Calculated properties

When a (212)-oriented CaZnO₂ surface [Pnma] is calculated with r2SCAN meta-GGA, the surface energy is 1.19 J/m2.
We ran r2SCAN meta-GGA on CsSc₃RuRhSn [I4/mmm] and found that its density is 5.58 g/cm³, its energy above competing phases is 72 meV/atom, its cohesive energy is 4.60 eV/atom and its states at Fermi level is 0.29 per eV per atom.